orthorhombic Sn₂Au₂CuAg (Cmme, orthorhombic), (110) slab, 8.0 Å film
functional: DFT-PBEsol
work function φ: 4.6 eV